Compound  Space group  Case  Method  Remark  Theoretical maximum bandgap in the neighbourhood of the Fermi energy [eV]  Theoretical E_gap (HOMO-LUMO) [eV]
Mg3SSeTe  No. 156  antimony substituting for magnesium (Sb_Mg) (next to 1 S and 3 Se), 1 of 12 replaced  revPBE  doubtful: the moment doesn't fit the electron count, so bands are partly filled on this k-mesh  0.330  0.000
cesium potassium nickel fluoride CsKNiF6  No. 216  -  GGA-PBE  -  1.736  1.736